1. brookite TiO₂(001) (Pbca, free-standing slab, 6 cation layers), top and bottom surfaces each with 1 H₂O added per 50 Å², Miller indices of the 9.2 × 5.4 × 5.1 Å cell: r²SCAN+rVV10 (remark: the same calculation in HSE06 missed its lab check; sensitive to the arrangement of H; the k-mesh can miss a band edge) ionization energy from the bulk VBM averaged over both surfaces 7.56 eV
2. a free-standing (100) film of 4 cation layers cut from monoclinic (P21/c) ZrO2, bare: HSE06 on r²SCAN+rVV10 geometries (remark: this method missed its lab check; the k-mesh can miss a band edge) ionization energy from the bulk VBM averaged over both surfaces 8.52 eV
3. unsupported (001) nanosheet comprising 8 cationic layers of orthorhombic Pca21-HfO₂, P along c, adsorption of 1 OH⁻ on the P+ surface and 1 H⁺ on the P− surface per 26 Å²: HSE06 on r²SCAN+rVV10 geometries (remark: this method missed its lab check; sensitive to the arrangement of H; the k-mesh can miss a band edge) IP (bulk VBM, P⁺ surface) 7.76 eV, ionization energy (IE) from the bulk VBM at the face with negative polarization charge 7.35 eV
4. a free-standing (011) film of 12 cation layers cut from polar orthorhombic (Pca21) Hf0.5Zr0.5O2, polar axis c, Hf and Zr in alternate planes, with 3 H2O taken up on each face and 1 × (H⁺ taken off on the positive face and H⁺ added on the negative face) per 37 Å² cell: r²SCAN+rVV10 (remark: the same calculation in HSE06 missed its lab check; some molecules are loosely bound and turn easily; sensitive to the arrangement of H; the k-mesh can miss a band edge) IP (bulk VBM, P⁺ surface) 6.58 eV, ionization energy (IE) from the bulk VBM at the face with negative polarization charge 6.55 eV
5. free-standing rs-MgO(110) (bulk space group Fm-3m, thickness of 10 cation layers), under +2% biaxial strain, clean surfaces: one-shot HSE06 on r²SCAN+rVV10 orbitals and geometries (remark: not checked against measurements; the k-mesh can miss a band edge) average ionization potential of the two surfaces 5.81 eV, E_ea averaged over the two sides 2.19 eV, computed E_gap (counting any surface states) 3.61 eV